DFT results

crystal, symmetry, system, functional, E_surf [J m⁻²]
tetragonal Cu2ZnSnS4, "I-4, tetragonal", (110)-oriented surface, r²SCAN+rVV10, 1.04
half-Heusler NbCoSn, -, "(110)-oriented surface, ISPIN = 1", r2SCAN meta-GGA, 2.29